Compound, Space group, System, Method, Remark, Result
c-boron nitride, -, "H at the N position, charge +1, 1 unpaired electron, no free-carrier scattering, 1e20 defects/cm³", r²SCAN + T-matrix and Boltzmann transport, this method missed its lab check on dopants that give free carriers; the defect's scattering is probably a little low; leaves out scattering by the defect's spin or reorientation, drop in κ_lat at T = 300 K 68 %; increase in thermal resistivity at 300 K 2.6 m K/kW
Cu2O(100) slab with 5.6 bridge-bonded OH per nm² (native Cu oxide model), -, "reaction Ru(tmm)(CO)3 → Ru(tmm)(CO)2* + CO (Ru(tmm)(CO)3 = tricarbonyl(trimethylenemethane)ruthenium) at a full inhibitor layer of acetylacetone (enol) (bound by Hacac + OH* → C5H7O2* + H2O; 2.8 per nm²), 1.43 nm² cell", optB88-vdW//r²SCAN+rVV10, "not checked against measurements; a higher saddle may lie on the way; from a constrained structure, not a true saddle; the constraint may raise the top", "apparent activation energy relative to the separated reactants 2.63 eV; E_a from the adsorbed state 3.19 eV; change in transition-state energy due to the inhibitor (inhibited − uninhibited, most favorable site on each) 1.97 eV"
"reaction SiH2(OH)-SiH2F + OH⁻ (Si-Si cleavage, aqueous, Si cluster model)", -, "3 further explicit waters, etchant at 1 mol/L, associative path", ωB97M-V/C-PCM//B3LYP-D4, this method missed its lab check, "reactant-complex free energy at 25 °C, referenced to the free reactants -14.1 kJ/mol; relative Gibbs energy of TS1 (Si-O bond forming and H transfer, 25 °C, separated reactants taken as zero) 26.2 kJ/mol; ΔG for forming the first intermediate, an adduct, from the separate reactants at 25 °C -16.9 kJ/mol; G(TS2) − G(separated reactants) for the Si–Si bond-breaking step at 25 °C 1.1 kJ/mol; ΔG(IM2) relative to isolated reactants (bond cleaved, new group on central atom, T = 25 °C) -28.2 kJ/mol; Gibbs free energy of TS3 (H transfer) relative to the separated reactants at 25 °C -22.9 kJ/mol"
single W adatom on Ru(0001) with Al in a quarter of its top layer, -, -, PBEsol, the added element's arrangement is assumed, "nearest-neighbor Ru distance at the saddle point of the minimum-barrier hop 2.22 Å; saddle-point height over the outermost atom of the clean surface, lowest-energy hopping path 1.51 Å; q_Bader at the saddle point of the easiest hop 0.00 e; magnitude of the Hirshfeld atomic spin population N↑ − N↓ of the adatom at the easiest hop's saddle point 0.00 μB"
cubic columbium (Nb), Im-3m, "freestanding [110]-oriented nanowire, 0.83 nm in diameter,, 14 atoms per repeat", PBEsol on rescaled r²SCAN geometries, functionals differ widely on its moments, largest local magnetic moment on any atom 0.08 μB; minimum local magnetic moment (negative if antiparallel to the largest) -0.02 μB; sum of local magnetic moments per 14-atom cell 0.38 μB
rhombohedral yttrium oxide fluoride, R-3m, S at the O position, r²SCAN with HSE06 band edges, an unsure finite-size correction; the host's gap may be too narrow, transition level (+6/+4) above E_v 1.31 eV; transition level (+6/+4) below E_c 5.33 eV; transition level (+4/+2) above E_v 1.32 eV; transition level (+4/+2) below E_c 5.32 eV
Hf6CoBi2, P-62m, r2SCAN structure, LAK + Boltzmann transport with a constant mean free path, the same calculation in r2SCAN missed its lab check; so anisotropic that a polycrystal's value can lie far from the mean, "ordinary R_H (B ∥ a, B → 0, 295 K) -2.18 ×10⁻¹⁰ m³/C; normal Hall coefficient at 295 K in a weak magnetic field parallel to c (negative for n-type conduction) 46.3 ×10⁻¹⁰ m³/C; ordinary Hall effect (OHE) coefficient averaged over orientations at 295 K (weak field, negative for electrons) 14.0 ×10⁻¹⁰ m³/C"
O/Al(111) with 3.6 O atoms nm⁻² adsorbed on the originally clean surface, -, "removal of one surface atom as Al(g), 0.83 nm² cell", RPBE//r²SCAN+rVV10, not checked against measurements; an upper bound, "removal energy at the easiest site found, with any ligands taken from the surface 4.11 eV"
Al3Sc, Pm-3m, "S migration by the interstitial mechanism, under 1 bar each of H2S and H2, as if the solution stayed dilute and no compound formed", PBEsol + harmonic transition-state theory on rescaled r²SCAN geometries and vibrations, not checked against measurements, base-10 logarithm of the permeability in atoms per meter per second at 100 °C -19.2; base-10 logarithm of the permeability in atoms per meter per second at 400 °C -1.8; base-10 logarithm of the permeability in atoms per meter per second at 800 °C 6.4
clean copper (111) surface, -, "reaction [C5H4N]* + Hf(OtBu)4 → OtBu* + [C5H4N]Hf(OtBu)3* (Hf(OtBu)4 = tetrakis(tert-butoxo)hafnium) at a full inhibitor layer of pyridine (bound by pyridine → C5H4N* + ½ H2; 4.7 per nm²), 1.48 nm² cell, gas at 10 Pa", transition-state theory on r²SCAN+rVV10, "not checked against measurements; a surface atom is drawn up, over an unknown barrier; from a constrained structure, not a true saddle; the final products' energy is unknown; with estimated vibrations", "log10 of the net rate per site in s⁻¹ at 150 °C, ignoring competing reactions -49.9; log10 of the net rate per site in s⁻¹ at 250 °C, ignoring competing reactions -41.2; log10 of the net rate per site in s⁻¹ at 350 °C, ignoring competing reactions -35.3"
amorphous InGaZnO4, -, "Ga atom (bonded to 4 O at 1.82 to 1.88 Å), defect-free, quenched sample 3", r²SCAN with semicore states, "such values missed their lab check; a learned potential made the glass; the sign means little, as η is near 1", ⁷¹Ga quadrupolar coupling constant C_Q -10.9 MHz
α-cristobalite SiO2(101) with single silanols (one OH per surface Si) at 4.9 per nm², -, "reaction O-HfCl3* + H2O2 → O-HfCl2(OOH)* + HCl (co-reactant's ligand exchange; following O-H* + HfCl4 → O-HfCl3* + HCl; the grafted Hf is bonded to one O and one OH of the surface), 1.63 nm² cell", rev-vdW-DF2//r²SCAN+rVV10, not checked against measurements, "ΔE_ads before reaction (negative if bound) -0.90 eV; reaction energy from separated reactants to separated products 0.03 eV; best-site reaction energy including product desorption, from separated reactants to separated products (best of the sites found) -0.05 eV; pre-desorption reaction energy, from separated reactants to adsorbed products -0.14 eV; E_des (product) 0.18 eV"
CH3CH2CH2C* dissociation to CH3CH2CHC* + H* on the CoSi(100) surface exposing both Co and Si, -, -, harmonic transition-state theory on optB88-vdW//rev-vdW-DF2, the same calculation in rev-vdW-DF2 missed its lab check on barriers, "log10(k_f/s⁻¹) at 200 °C 6.2; log10(k_f/s⁻¹) at 300 °C 7.5; log10(k_f/s⁻¹) at 400 °C 8.5; log10(k_rev/s⁻¹) at 300 °C, per site at unit coverages 9.5"
CH3CH2CC* dissociation to CH3CHCC* + H* on the CoSi2(110) surface exposing both Co and Si, -, -, harmonic transition-state theory on optB88-vdW//rev-vdW-DF2, the same calculation in rev-vdW-DF2 missed its lab check on barriers, "log10(k_f/s⁻¹) at 200 °C 3.9; log10(k_f/s⁻¹) at 300 °C 5.4; log10(k_f/s⁻¹) at 400 °C 6.4; log10(k_rev/s⁻¹) at 300 °C, per site at unit coverages 7.7"
the Σ5 (310)[001] symmetric tilt grain boundary in C11b WSi2, -, -, PBEsol with spin–orbit coupling + Landauer transport, "the same calculation in r2SCAN missed its lab check on pure metals' clean boundaries; sensitive to the cell, as the crystal has few channels; may not be converged", "RA 9.45 fΩ m²; average reflection probability R 55.6 %; area-normalised Landauer conductance, G/A 0.05886 ×10¹⁵ S/m²"
AlF3/α-AlF3(01-12) with one AlF3 unit added, -, "added Al atom (originally bonded to 5 F) carrying 2 acac (the surface has 2 F fewer), 1.92 nm² cell", r²SCAN+rVV10, a state may be metastable, Bader charge of the Al atom 2.62 e; total Bader charge on the ligands -1.65 e; outward relaxation of the Al atom 0.69 Å; shortest aluminum–surface bond length 1.76 Å; number of surface atoms still bonded to the Al atom 2
SiH2OC(CH3)(CHC(CH3)(O)) adsorbed on the Mo (110) facet, -, -, rev-vdW-DF2, -, net Bader charge of the adsorbate -1.78 e; work function change upon adsorption at one adsorbate per 1.12 nm² -0.72 eV; ω_max of the adsorbate (harmonic) 3026 1/cm
the gas-phase dissociative ionization e⁻ + BH2Ph → BH2⁺ + Ph + 2 e⁻, -, -, B2GP-PLYP-D3(BJ)//ωB97X-D3(BJ), not checked against measurements, thermochemical threshold at 0 K 13.33 eV
elemental silicon (Si), -, "Nb interstitial defect, charge 0, spin 1/2, about C3v symmetry, nucleus: Si with 4 Si at 2.35 to 2.36 Å, 6.09 Å from the atom with the most spin, mean of 6 alike", DD-PBE0 on HSE06 geometries, sensitive to the k-mesh; the isotropic part lacks core polarization, A_iso(²⁹Si) -6.66 MHz; anisotropic ²⁹Si hyperfine constant b (A∥ = a + 2b) -0.52 MHz
single gas-phase pair of neutral Rb and Zr atoms, -, "lowest electronic state found, relative to the separate atoms", scalar-relativistic LDA, not checked against measurements, V(r = 0.3 Å) 9274.9 eV; V(r = 0.35 Å) 6180.9 eV; V(r = 0.4 Å) 4321.0 eV; V(r = 0.45 Å) 3157.8 eV; V(r = 0.5 Å) 2274.5 eV; V(r = 0.6 Å) 1227.9 eV
amorphous In-Zn oxide (In:Zn = 1:5), -, "O atom (bonded to 4 Zn at 1.89 to 2.28 Å), defect-free, quenched sample 2", LAK on r²SCAN geometries, such values missed their lab check; a learned potential made the glass, electric quadrupole coupling constant C_Q of the O-17 nucleus -2.60 MHz
HfZrO4, Pc, "interstitial N, polar orthorhombic phase, Hf and Zr in alternate (001) planes, charge +3, atom: Hf with 7 O at 1.98 to 2.29 Å and 1 N at 2.38 Å, 2.4 Å from the defect", PBEsol ΔSCF on r²SCAN geometries, "such values missed their lab check, which had only other elements; the frozen core may make Hf's shifts 10 to 20% too large", Hf 4f binding energy shift with respect to the pristine bulk 0.64 eV
cubic YSn3, -, -, r²SCAN + Boltzmann transport with electron-phonon scattering, this method missed its lab check; the phonons aren't converged, "phonon contribution to the electrical resistivity at 295 K 28.1 micro-ohm cm; phonon-limited electron mean free path at 295 K, calculated as ρλ divided by the phonon-limited resistivity 3.24 nm"
W(110) with adsorbed cyclo-CCH(O)CHCCHCH, -, -, rev-vdW-DF2, -, net Bader charge of the adsorbate -2.33 e; work function change upon adsorption at one adsorbate per 1.14 nm² -0.47 eV; ω_max of the adsorbate (harmonic) 3010 1/cm
the reaction NH2* + O* → NH* + OH* on Co(0001), -, -, r²SCAN+rVV10//rev-vdW-DF2, not checked against measurements, reaction energy with each species adsorbed separately -0.19 eV
interstitial O at the coincidence interface of tetragonal MoSi2(110) with N-terminated TiN(111), -, "one solute atom per 0.71 nm², matched at 4:9 surface cells, rotated by 0.1°, TiN strained by 0.9% and 0.6%", r2SCAN, "this method missed its lab check; an idealized interface, with no sites tried inside the TiN; the fracture surfaces are metastable", "Rice-Wang change in work of separation per solute atom, solute on the TiN fracture surface (negative if embrittling) 1.73 eV; shift in the work of separation per unit interface area due to segregation, for cleavage leaving the solute on TiN 0.39 J/m2"
gas-phase dissociation CoH(chd)⁺ (rearranged) → CoH⁺ + chd, -, "chd: 1,3-cyclohexadiene", ωB97M-V//ωB97X-D3(BJ), not checked against measurements; spin-contaminated, fragmentation energy at 0 K 2.88 eV
non-crystalline TiO2 with 4.1 surface OH groups per square nanometer, -, "reaction O-H* + HfCp2Cl2 → O-Hf(C5H5)Cl2* + CpH (with further changes of bonds; HfCp2Cl2 = dichlorobis(cyclopentadienyl)hafnium), 1.46 nm² cell, gas at 10 Pa", transition-state theory on rev-vdW-DF2//r²SCAN+rVV10, this method missed its lab check on sticking probabilities; one patch of a glass that a learned potential made; other bonds change too; with estimated vibrations, "log10 of the net rate per site in s⁻¹ at 150 °C, ignoring competing reactions 2.5; log10 of the net rate per site in s⁻¹ at 250 °C, ignoring competing reactions 1.6; log10 of the net rate per site in s⁻¹ at 350 °C, ignoring competing reactions 0.9; log10 of the net rate per site in s⁻¹ at 450 °C, ignoring competing reactions 0.5"
"H2Se-adsorbed hydroxylated m-ZrO2 (-111) surface, 4.5 bridging OH groups/nm²", -, "coverage 0.75 per nm², intact", ωB97M-V//r²SCAN+rVV10, "not checked against measurements; at best metastable, as a reacted form is lower in r2SCAN+rVV10", E_ads (negative for stable adsorption) -0.67 eV
α-aluminum(III) oxide, -, "complex formed by a H interstitial defect and F at the O position, charge -1, spin 1/2, about C1 symmetry, nucleus: Al with 5 O at 1.85 to 2.13 Å, with the most spin", HSE06, this charge is never the stable one, ²⁷Al quadrupolar coupling constant -11.1 MHz; η 0.37; Voronoi spin population of the atom 0.285 electrons; s-orbital spin population in the atom's PAW sphere 0.100 electrons; atomic p spin population ρ_p (PAW sphere) 0.072 electrons; d-orbital spin population in the atom's PAW sphere 0.017 electrons
clean TiN(100), -, "N atom (bonded to 2 C and Hf, and to Ti of the surface; N-C 1.46 Å, N-Hf 2.10 Å, N-surface Ti 2.39 Å) of intact adsorbed Hf(NMe2)4, coverage 0.86 per nm²", r²SCAN on r²SCAN+rVV10 geometries, -, Bader atomic charge q(N) in the electronic ground state -1.30 e
"disordered RuO2 layer on Ru(0001), with 3.8 OH per nm² (a model of ruthenium's native oxide)", -, "reaction MoCl5 → MoCl4* + Cl* at a full inhibitor layer of (dimethylamino)trimethylsilane (bound by SiMe3(NMe2) + H* → SiC3H9* + C2H7N; 2.5 per nm²), less one molecule per cell,, 1.57 nm² cell, gas at 10 Pa", transition-state theory on r²SCAN+rVV10, not checked against measurements; one patch of a glass that a learned potential made; with estimated vibrations, "activation energy for reaction out of the adsorbed state from the Arrhenius equation at 400 °C 0.18 eV; log10 of the frequency factor for reaction of the adsorbed molecule in s⁻¹ at 400 °C 13.2; log10[k(400 °C)/s⁻¹] for the adsorbed precursor state reacting 11.9; log10 of the reverse rate constant in s⁻¹ at 400 °C 12.1; log10(r_fwd / s⁻¹) per site at 400 °C, reverse reaction neglected 4.1"